Calculations on an O atom (bonded to 1 Ga and 2 Zn; 1.73 Å from the defect) at interstitial H (charge +1; as a hydroxyl; nearest metals Ga at 2.3 Å, Zn at 2.4 Å, Zn at 2.5 Å, Ga at 2.6 Å and Zn at 3.2 Å) in a-InGaZnO$_4$ obtained at a quenching rate of 3 K ps⁻¹ with LAK on r2SCAN geometries (remark: such values missed their lab check; a learned potential made the glass) yield a NQCC C_Q for ¹⁷O of 4.00 MHz.

With transition-state theory on optB88-vdW//r2SCAN+rVV10, we obtain for the reaction Ru(tmm)(CO)3 → Ru(tmm)(CO)2* + CO (Ru(tmm)(CO)3 = tricarbonyl(trimethylenemethane)ruthenium) at a full inhibitor layer of acetic acid (bound by AcOH + OH* → C2H3O2* + H2O; 5.7 per nm²) on wurtzite-type CoO(0001) surface with a bridging OH coverage of 5.7 nm⁻² (model of the native oxide of Co) (1.40 nm² surface unit cell, gas-phase pressure of 10 Pa) (remark: not checked against measurements; from a constrained structure, not a true saddle; the final products' energy is unknown; this method nearly closes the oxide's gap; with estimated vibrations) a base-10 logarithm of the per-site net rate in s⁻¹ at 150 °C, assuming no competing reactions of -57.4, a base-10 logarithm of the per-site net rate in s⁻¹ at 250 °C, assuming no competing reactions of -46.5 and a base-10 logarithm of the per-site net rate in s⁻¹ at 350 °C, assuming no competing reactions of -39.2.

Calculations on the gas-phase protolysis NbCl5 + CH3OH → Nb(CH3O)Cl4 + HCl with ωB97M-V//ωB97X-D3(BJ) (remark: this method missed its lab check on transition metals' reaction enthalpies) yield a ΔH$_{rxn}$ at 298 K of -43.2 kJ/mol, a ΔG of reaction at 100 °C and 1 bar of -41.0 kJ/mol, a ΔG of reaction at 200 °C and 1 bar of -40.1 kJ/mol, a ΔG of reaction at 300 °C and 1 bar of -39.3 kJ/mol and a ΔG of reaction at 400 °C and 1 bar of -38.6 kJ/mol.

Calculations on a Ga atom (bonded to 4 O; 3.94 Å from the defect) at an O vacancy holding one H (charge +1; as H on metal; the missing O was bonded to 2 In and 2 Zn; nearest metals In at 2.0 Å, Zn at 2.2 Å, In at 2.3 Å, Zn at 2.6 Å and In at 3.4 Å) in amorphous mixed oxide of indium, gallium and zinc in the atomic proportions 4:2:3 with DFT-r2SCAN (remark: not checked against measurements; a learned potential made the glass; without the cell's charged background, about 0.2 eV higher per unit of positive charge; with the core hole its sign may differ) yield a Ga 1s binding energy shift in the initial-state approximation, relative to the Ga mean in the pristine film of -0.12 eV and an initial-state ΔBE(Ga 1s) vs. the same atom without the defect of -0.02 eV.

Calculations on [Ce(HO$_2$)$_2$(H$_2$O)$_5$]²⁺(aq) (tricapped trigonal prismatic, singlet, ligand bound by 2 O and 2 OH, protonated at coordinated O ×2; ligand, in any protonation state: peroxide) with ωB97M-V/SMD//B3LYP-D4 with 12 explicit outer waters yield a sum of IAO charges on the outer-shell water molecules of 0.73 e.

Calculations on the removal of one surface atom as Ru(g) on O-covered Ru(0001) at a coverage of 11.9 O atoms/nm², starting from the clean surface (0.76 nm² surface cell) with rev-vdW-DF2//r2SCAN+rVV10 (remark: not checked against measurements; an upper bound) yield a removal energy at the easiest site found, with any ligands taken from the surface of 8.76 eV.

Calculations on the gas-phase reaction [Y(OH)3]2 → 2 Y(OH)3 with ωB97M-V//PBE0-D3(BJ) (remark: not checked against measurements) yield a Δ$_{diss}$H(298 K) of 263.2 kJ/mol, a G(products) − G(reactants) at 298 K and 1 bar of 214 kJ/mol, a G(products) − G(reactants) at 500 K and 1 bar of 179 kJ/mol and a G(products) − G(reactants) at 700 K and 1 bar of 144 kJ/mol.

Calculations on a C atom (in C7H5O2Ru; bonded to H, 2 C and Ru; one of 5 alike) of the adsorbed product of the step O-H* + RuCpEt(CO)2 → O-Ru(C5H5)(CO)2* + C2H6 on (101) face of alpha-cristobalite SiO$_2$ carrying 4.9 hydroxyls per square nanometre as single silanols (adsorbed at a surface density of 0.61 × 10¹⁴ per cm²) with PBEsol ΔSCF on r2SCAN+rVV10 geometries (remark: not checked against measurements; the product may have lower forms) yield a core-level C 1s binding-energy shift (relative to C bonded to H, 2 C and Ru in gaseous RuCpEt(CO)2) of 0.61 eV.

Calculations on a W atom (bonded to 13 W at 2.66 to 3.27 Å and 1 Zr at 3.58 Å; 1.5 Å into the electrode from the electrode's outer plane that the polarization points away from) in a stack of orthorhombic Hf$_{0.5}$Zr$_{0.5}$O$_2$ film between (001)-oriented tungsten electrodes with r2SCAN ΔSCF (remark: atoms' shifts narrowly missed their lab check; one small model of the interface) yield a Fermi-level-referenced W 4f7/2 binding energy (calibrated with one measured line) of 31.01 eV and a ΔBE (W 4f, vs. electrode-interior mean) of 0.05 eV.

With r2SCAN+rVV10//rev-vdW-DF2, we obtain for the hydrogen transfer step MeC(NiPr)2* + N$_2$H$_4$* → MeC(NiPr)(NHiPr)* + NH$_2$NH* on Cu(111) (HiPr-amd: N,N'-diisopropylacetamidine, iPr-amd: N,N'-diisopropylacetamidinate) (remark: the same calculation in rev-vdW-DF2 missed its lab check) an E$_a$ relative to separately adsorbed reactants of 0.56 eV.

Calculations on interstitial Ta in β-Si$_3$N$_4$ (charge 0, spin 1/2, about S6 symmetry, nucleus: Si with 4 N at 1.72 to 1.74 Å, 4.55 Å from the atom with the most spin, mean of 6 alike) with r2SCAN on HSE06 geometries yield a ∫(ρ↑ − ρ↓) dV over the atom's Voronoi cell of 0.000 electrons.

Calculations on a free-standing 0.75 nm diameter [100] nanowire of TiSi2 in Fddd (with a the shortest axis and c the longest, 15 atoms per repeat, as Ti5Si10) with RPBE on rescaled r2SCAN geometries (remark: partly reconstructed from the ideal cut) yield a DOS at E$_F$ of 0.417 states/(eV atom).

With B2GP-PLYP-D3(BJ)//ωB97X-D3(BJ), we obtain for the removal of one oxygen atom from an isolated RuOF₂ molecule to leave RuF₂ (remark: not checked against measurements) a bond cleavage energy at 0 K of 4.44 eV.

Calculations on HfCl4 adsorbed on a full inhibitor layer of acetylacetone (enol) (bound by Hacac → C5H7O2* + ½ H2; 2.7 per nm²) on bare W(110) (1.48 nm² cell) with transition-state theory on optB88-vdW//r2SCAN+rVV10 (remark: not checked against measurements; with estimated vibrations) yield a decadic logarithm of the molecular desorption rate constant in s⁻¹ at 150 °C of 12.1 and a decadic logarithm of the molecular desorption rate constant in s⁻¹ at 250 °C of 13.0.

Calculations on the Al adatom defect in free-standing monolayer phosphorene with DFT-HSE06 (remark: such values missed their lab check) yield a donor level (0/+) above E$_v$ of 0.94 eV, a donor level (0/+) below E$_c$ of 0.65 eV, a vacuum-aligned ε(+1/0) of -4.52 eV, an acceptor level (-/0) above E$_v$ of 1.42 eV, an acceptor level (-/0) below E$_c$ of 0.18 eV and a vacuum-aligned ε(0/-1) of -4.04 eV.

With one-shot HSE06 on r2SCAN+rVV10 orbitals and geometries, we obtain for a free-standing (011) slab of monoclinic (P21/c) HfO$_2$ with 8 cation layers (with 4 adsorbed H$_2$O per face in a 37 Å² surface unit cell) (remark: the same calculation in r2SCAN+rVV10 missed its lab check) a surface energy γ (mean of both faces, relative to the crystal and free H2O at 0 K) of -0.4 J/m2 and a binding energy per adsorbed H$_2$O relative to the pristine film (negative for favorable binding) of -1.165 eV.

Calculations on the reaction COH* → OH* + C* on Mo/Si-terminated tetragonal MoSi2(110) with r2SCAN+rVV10//rev-vdW-DF2 (remark: the same calculation in rev-vdW-DF2 missed its lab check) yield a forward activation barrier from the adsorbed reactant of 0.88 eV.

Calculations on a single Rh vacancy on Si-terminated RhSi(001) (MnP type) (lowest-energy termination, no surface reconstruction) with DFT-PBEsol (remark: the same calculation in r2SCAN missed its lab check on pure metals' adatoms; a lower path may exist; may depend on the cell's size; this ideal face wouldn't be stable in equilibrium) yield a migration energy along [010] of 0.83 eV and an energy barrier to migration at right angles to [010] of 1.17 eV.

Calculations on the reaction SiHBr2* → SiHBr* + Br* on Si-terminated tetragonal WSi2(112) with r2SCAN+rVV10//rev-vdW-DF2 (remark: not checked against measurements; the surface itself rearranges) yield a reaction energy relative to isolated adsorbed species, without coadsorbate interactions of -0.58 eV.

With ωB97M-V//PBE0-D3(BJ), we obtain for the gas-phase reaction SiMe3(NEtMe) → SiHMe3 + MeN=CHMe (remark: not checked against measurements) a single-step barrier height in enthalpy at 298 K of 323.1 kJ/mol, a Gibbs free energy of activation at 298 K and 1 bar (one step) of 324 kJ/mol, a Gibbs free energy of activation at 500 K and 1 bar (one step) of 324 kJ/mol and a Gibbs free energy of activation at 700 K and 1 bar (one step) of 325 kJ/mol.

With rev-vdW-DF2, we obtain for CCHCHCHCCHCHC adsorbed on Rh(111) precovered with 6.0 O per nm² (1.01 nm² cell) (remark: the layer rearranges into a higher form than its reference, and a lower one may exist) a q$_{ads}$ (Bader) of -0.61 e, an adsorption-induced work function change of -1.22 eV and a highest harmonic vibrational frequency of the adsorbate of 3078 cm⁻¹.

With PW6B95-D3(BJ)//ωB97X-D3(BJ), we obtain for the gas-phase protolysis SiH(CH3)3 + N2H4 → SiH(CH3)2(NHNH2) + CH4 (remark: the same calculation in ωB97M-V missed its lab check on activation energies) a ΔH‡ (298 K, singlet path, vs. separated reactants) of 192.7 kJ/mol.

Calculations on gaseous SiF3(dmp) (name: (3-dimethylaminopropyl)trifluorosilane) with ωB97X-D3(BJ) yield a C-Si-N bond angle of 83 degrees, a minimum F-Si-F angle of 96 degrees, a θ$_{max}$(F–Si–F) of 114 degrees, a minimum bond angle θ(F–Si–N) of 82 degrees and a maximum bond angle θ(F-Si-N) of 178 degrees.

With PBEsol + Landauer transport, we obtain for the Ta impurity in a Σ13 [001](510) symmetric tilt boundary of BCC Mo (substitutional (Mo replaced), solute loading 3.95 atoms per nm²) (remark: the same calculation in r2SCAN missed its lab check on pure metals' clean boundaries; may not be converged) an excess specific resistance relative to the clean boundary of 0.012 fΩ m², an area-specific resistance of 0.572 fΩ m², an average electron reflection coefficient of 42.1 % and a G/A (Landauer) of 0.7366 ×10¹⁵ S/m².

Calculations on the reaction NiCl$_2$(g) + Si$_2$H$_6$(g) → Ni(SiH$_3$)Cl(g) + SiH$_3$Cl(g) with ωB97X-D3(BJ) yield a Ni-Si distance (new bond, first product) of 2.32 angstrom, a MBO(Ni–Si) for the new bond in the first product of 0.97, a q$_{Hirshfeld}$(Ni) in product 1 of 0.34 e, a r_Si–Cl (new bond in product 2) of 2.05 angstrom, a MBO(Si–Cl) for the new bond in the second product of 1.13 and a Hirshfeld charge of the silicon atom in the second product of 0.34 e.

Calculations on dissociative electron ionisation of an isolated AlFI molecule giving neutral AlI, F⁺ and 2 outgoing electrons with PBE0-D3(BJ)//ωB97X-D3(BJ) (remark: not checked against measurements) yield a reaction threshold energy from thermochemistry at 0 K of 22.10 eV.

Calculations on the gas-phase ligand-exchange reaction ScCl$_3$ + SiH(CH$_3$)$_3$ → ScHCl$_2$ + SiCl(CH$_3$)$_3$ with collision-limit rate theory on r2SCAN-D4//ωB97X-D3(BJ) (remark: not checked against measurements; no saddle was found, and the real rate may be far lower) yield a log10 k$_∞$ at 100 °C (upper limit, k$_∞$ in cm³ molecule⁻¹ s⁻¹) of -24.7, a log10 k$_∞$ at 200 °C (upper limit, k$_∞$ in cm³ molecule⁻¹ s⁻¹) of -21.3, a log10 k$_∞$ at 300 °C (upper limit, k$_∞$ in cm³ molecule⁻¹ s⁻¹) of -19.0 and a log10 k$_∞$ at 400 °C (upper limit, k$_∞$ in cm³ molecule⁻¹ s⁻¹) of -17.4.

Calculations on polar orthorhombic (Pca21) HfO2 with Mo on 6.25% of the cation sites and compensating vacancies on 3.12% of the cation sites (stress-free, one quasi-random Hf29Mo2O64 cell, lowest unconstrained path found for polarization reversal in 32 formula units) with DFT-r2SCAN (remark: not checked against measurements; the saddle is unconfirmed) yield a ferroelectric switching barrier of 42.7 meV per formula unit.

Calculations on an O atom (bonded to 4 Zn; 3.32 Å from the defect) at an O vacancy (charge +2; the missing O was bonded to 4 Zn; nearest metals Zn at 2.3 Å, Zn at 2.7 Å, Zn at 2.8 Å, Zn at 3.4 Å and Zn at 3.7 Å) in amorphous Ga-Zn oxide (Ga:Zn = 1:5) with LAK on r2SCAN geometries (remark: such values missed their lab check; a learned potential made the glass) yield a NQCC C_Q for ¹⁷O of 2.21 MHz.

Calculations on wurtzite ZnO with 8.33% Ca on the cation sublattice ((0001) growth plane, +1% biaxial strain, disorder represented by a single quasi-random Zn$_{44}$Ca$_4$O$_{48}$ supercell) with r2SCAN+rVV10 (remark: not checked against measurements) yield a piezoelectrically stiffened longitudinal sound velocity along the c axis of 6.06 km/s.

With DFT-r2SCAN, we obtain for a periodically ordered alloy containing 1 Al_Ga per 4 Ga lattice sites in GaN in #186 (hexagonal wurtzite, P3m1-symmetric Ga$_3$AlN$_4$ cell with no net charge, containing pure Al (0001) atomic layers, stretched along [0001], free of lateral and shear stress) (remark: on a k-mesh that may miss the band edges) a calculated bandgap between the highest occupied and lowest unoccupied states when strained 17.5% in tension (zero if the guest species contributes free carriers) of 1.21 eV.

Calculations on an O atom (bonded to 1 In, 1 Ga and 1 Zn; 2.72 Å from the defect) at an O vacancy (charge +2; the missing O was bonded to 3 In and 1 Zn; nearest metals In at 2.1 Å, In at 2.4 Å, Zn at 2.5 Å, In at 2.8 Å and Zn at 3.1 Å) in amorphous mixed oxide of indium, gallium and zinc in the atomic proportions 2:1:1 with LAK on r2SCAN geometries (remark: such values missed their lab check; a learned potential made the glass; includes a lasting rearrangement of the glass) yield a NQCC C_Q for ¹⁷O of 4.77 MHz.